First-principles data

Within r2SCAN meta-GGA, a neutral vacancy on the nitrogen sublattice (VN) in cubic Ti$_3$ON$_3$ [I$\bar{4}$3m] is found to have a change of the net moment by a vacancy of 0.00 μB. A neutral vacancy on the cadmium sublattice (VCd) in triclinic Cd$_3$Zn$_4$Al$_4$Se$_{12}$ [P1] was studied in r2SCANh, where its change of the net moment by a vacancy equals 0.00 μB.